{"formula": "otherwise H-covered 4H-SiC(11-20)", "case": "reaction CH3* → CH2* + H* (decomposition of an adsorbed fragment; the group's H moves to a surface C atom that is bonded to its site) at two bonded surface atoms (Si-CH3 and bare C), 1.07 nm² cell", "xc": "transition-state theory on RPBE//r2SCAN+rVV10", "remark": "r2SCAN+rVV10 missed its lab check on barriers", "log₁₀ of the first-order rate constant for barrier crossing at 1100 °C, in s⁻¹": 6.7, "log₁₀ of the first-order rate constant for barrier crossing at 1350 °C, in s⁻¹": 7.7, "log₁₀ of the first-order rate constant for barrier crossing at 1600 °C, in s⁻¹": 8.5}
{"formula": "otherwise hydrogen-covered GaN (0001) face with a single Si atom incorporated at the closest equivalent outermost-layer site not directly bonded to the reaction center", "case": "reaction CH3* + H* → CH4(g) (recombinative desorption) at two neighbouring top atoms (Ga-CH3 and Ga-H), H-covered to 0.75 monolayer, 1.05 nm² periodic surface cell", "xc": "transition-state theory on HSE06-D3(BJ)//r2SCAN+rVV10", "remark": "r2SCAN+rVV10 missed its lab check on barriers", "log₁₀ of the first-order rate constant for barrier crossing at 700 °C, in s⁻¹": -1.0, "log₁₀ of the first-order rate constant for barrier crossing at 900 °C, in s⁻¹": 1.5, "log₁₀ of the first-order rate constant for barrier crossing at 1100 °C, in s⁻¹": 3.2}
{"formula": "Cl-covered W(110) (5.3 Cl atoms per nm² on the terrace)", "case": "etch step *WCl4 + *Cl → WCl5(g) (the W is an adatom, and takes Cl from the terrace), simulation cell with a 1.13 nm² cross-section parallel to the surface", "xc": "transition-state theory on r2SCAN+rVV10", "remark": "not checked against measurements; a higher saddle may lie on the way; the products lie above the transition state", "log10 of the barrier-crossing rate constant in s⁻¹ at 25 °C": 2.6, "log10 of the barrier-crossing rate constant in s⁻¹ at 250 °C": 6.9, "log10 of the barrier-crossing rate constant in s⁻¹ at 600 °C": 9.2}
{"formula": "otherwise H-covered Si(001)-2×1, with one As atom in the nearest like top site that isn't bonded to the site", "case": "reaction SiHCl3(g) → SiHCl2* + Cl* (dissociative adsorption) at the two atoms of one dimer (bare Si and bare Si), no H on As, 2.36 nm² cell", "xc": "transition-state theory on r2SCAN+rVV10", "remark": "this method missed its lab check on barriers", "base-10 logarithm of the rate constant (s⁻¹) at 800 °C, with the adsorbed state as the initial state": 10.9, "base-10 logarithm of the rate constant (s⁻¹) at 1000 °C, with the adsorbed state as the initial state": 11.1}
{"formula": "otherwise clean In0.25Ga0.75N(10-10)", "case": "reaction CH3* + H* → CH4(g) (recombinative desorption) at two bonded surface atoms (Ga-CH3 and N-H), 1.39 nm² cell", "xc": "transition-state theory on ωB97M-V//r2SCAN+rVV10", "remark": "r2SCAN+rVV10 missed its lab check on barriers; one random arrangement of the alloy", "log₁₀ of the first-order rate constant for barrier crossing at 700 °C, in s⁻¹": 0.2, "log₁₀ of the first-order rate constant for barrier crossing at 900 °C, in s⁻¹": 2.4, "log₁₀ of the first-order rate constant for barrier crossing at 1100 °C, in s⁻¹": 4.0}
{"formula": "otherwise chlorine-terminated Ge(001) 2x1 surface", "case": "reaction Cl* + H* → HCl(g) (recombinative desorption) at the two atoms of one dimer (Ge-Cl and Ge-H), cell cross-section 2.56 nm² parallel to the surface", "xc": "transition-state theory on HSE06-D3(BJ)//r2SCAN+rVV10", "remark": "r2SCAN+rVV10 missed its lab check on barriers; the products lie above the transition state", "log₁₀ of the first-order rate constant for barrier crossing at 300 °C, in s⁻¹": -0.5, "log₁₀ of the first-order rate constant for barrier crossing at 400 °C, in s⁻¹": 1.5, "log₁₀ of the first-order rate constant for barrier crossing at 500 °C, in s⁻¹": 3.0}
{"formula": "clean anatase TiO₂(101)", "case": "etch step HCl(g) → Cl (on 1 Ti) + H (on 1 O) (HCl splitting its H-Cl bond, starting over Ti and O), simulation cell with a 1.16 nm² cross-section parallel to the surface", "xc": "transition-state theory on ωB97M-V//r2SCAN+rVV10", "remark": "not checked against measurements", "base-10 logarithm of the forward rate constant in s⁻¹ at 25 °C, with the adsorbed state as the initial state": 11.1, "base-10 logarithm of the forward rate constant in s⁻¹ at 250 °C, with the adsorbed state as the initial state": 11.6, "base-10 logarithm of the forward rate constant in s⁻¹ at 600 °C, with the adsorbed state as the initial state": 11.9}
{"formula": "otherwise clean Ge(001)-2×1", "case": "reaction BH2* → BH* + H* (decomposition of an adsorbed fragment; the group's H moves to a surface Ge atom that is two bonds from its site, and its B atom bonds to a surface Sn atom that is bonded to its site) at the two atoms of one dimer (Ge-BH2 and Sn-H), 2.56 nm² cell", "xc": "transition-state theory on HSE06-D3(BJ)//r2SCAN+rVV10", "remark": "r2SCAN+rVV10 missed its lab check on barriers; the surface rearranged as it relaxed", "log₁₀ of the first-order rate constant for barrier crossing at 300 °C, in s⁻¹": -2.8, "log₁₀ of the first-order rate constant for barrier crossing at 400 °C, in s⁻¹": -0.4, "log₁₀ of the first-order rate constant for barrier crossing at 500 °C, in s⁻¹": 1.4}
{"formula": "β-Si₃N₄(0001) surface with 6.0 NH₂/nm² and 6.0 NH/nm²", "case": "reaction N-Hf(C5H5)(NMe2)2* + NH3 → N-Hf(C5H5)(NH2)(NMe2)* + HNMe2 (co-reactant's ligand exchange; following N-H* + HfCp(NMe2)3 → N-Hf(C5H5)(NMe2)2* + HNMe2; the grafted Hf is bonded to one NH of the surface), cell cross-section 1.50 nm² parallel to the surface", "xc": "transition-state theory on rev-vdW-DF2//r2SCAN+rVV10", "remark": "r2SCAN+rVV10 missed its lab check on barriers", "base-10 logarithm of the rate constant (s⁻¹) at 300 °C, with the adsorbed state as the initial state": 5.7, "base-10 logarithm of the rate constant (s⁻¹) at 400 °C, with the adsorbed state as the initial state": 6.5}
{"formula": "otherwise clean Si(111)-2×2 with adatoms", "case": "reaction Cl* + H* → HCl(g) (recombinative desorption) at an adatom and the nearest rest atom (Ge-Cl and Ge-H), cell cross-section 1.54 nm² parallel to the surface", "xc": "transition-state theory on RPBE//r2SCAN+rVV10", "remark": "r2SCAN+rVV10 missed its lab check on barriers", "log₁₀ of the first-order rate constant for barrier crossing at 400 °C, in s⁻¹": 0.5, "log₁₀ of the first-order rate constant for barrier crossing at 600 °C, in s⁻¹": 3.4, "log₁₀ of the first-order rate constant for barrier crossing at 800 °C, in s⁻¹": 5.3, "log₁₀ of the first-order rate constant for barrier crossing at 1000 °C, in s⁻¹": 6.6}
{"formula": "bare β-Ga2O3(010)", "case": "reaction HfCl4 → HfCl3* + Cl* (dissociative adsorption), 1.37 nm² cell", "xc": "transition-state theory on rev-vdW-DF2//r2SCAN+rVV10", "remark": "r2SCAN+rVV10 missed its lab check on barriers", "base-10 logarithm of the rate constant (s⁻¹) at 100 °C, with the adsorbed state as the initial state": 10.0, "base-10 logarithm of the rate constant (s⁻¹) at 200 °C, with the adsorbed state as the initial state": 10.5, "base-10 logarithm of the rate constant (s⁻¹) at 300 °C, with the adsorbed state as the initial state": 10.8, "base-10 logarithm of the rate constant (s⁻¹) at 400 °C, with the adsorbed state as the initial state": 11.1}
{"formula": "AlN(101̄0) with each topmost Al capped by one NH₂ and each topmost N by one H", "case": "etch step *Al + *NH2 + HF(g) + HF(g) → *Al-F + HF(g) + NH3(g) (HF turning NH2 into NH3, with a second HF as the proton's relay), computational cell spanning 0.93 nm² in the surface plane", "xc": "transition-state theory on rev-vdW-DF2//r2SCAN+rVV10", "remark": "not checked against measurements; a higher saddle may lie on the way; the saddle covers only a later part of the step", "log₁₀[k(25 °C)/s⁻¹] for crossing the barrier from the path's starting point": 2.6, "log₁₀[k(250 °C)/s⁻¹] for crossing the barrier from the path's starting point": 6.8, "log₁₀[k(600 °C)/s⁻¹] for crossing the barrier from the path's starting point": 9.0}